Sc2GaZr3N6 in C2/m / vdW-DF3-opt2 / volume 12 Å³ per atom
Ga2NSb in Pmc21, at 4 GPa / SOGGA / volume 18 Å³ per atom
In3Te4 in R-3m, uniaxial strain ∥ [1-100]: +1.5% / BEEF-vdW / volume 34 Å³ per atom
TaCoRh in C2/m / BEEF-vdW / volume 14 Å³ per atom